{"formula": "zinc blende GaAs", "sg": "F-43m, cubic", "case": "I_As", "xc": "DD-RSH-CAM", "remark": "this charge state isn't settled", "nearest-neighbor I-Ga distance (charge state +2) [Å]": 2.79, "off-center displacement of I (charge state +2) [Å]": 0.04, "nearest-neighbor I-Ga distance (charge state 0) [Å]": 2.79, "off-center displacement of I (charge state 0) [Å]": 0.34}